At the WC level, a $\mathrm{Ga_{Fe}}$ center in NiPdPtFe (Pmmm, No. 47) (25% Ga) shows a density of states within about 0.4 eV of the Fermi level of 0.843 states/eV per atom, a spin polarisation near the Fermi level of -41.25 %, a net spin moment of the cell of 14.28 μB and a largest spin moment on one atom of 3.053 μB.
At the DFT (r2SCAN) level, a $\mathrm{As_{S}}$ center (site 4 of 4) in MoNbS$_{4}$ (P$\bar{3}$m1, No. 164) (12.5% As) (remark: doubtful) shows a density of states within about 0.4 eV of the Fermi level of 0.566 states/eV per atom.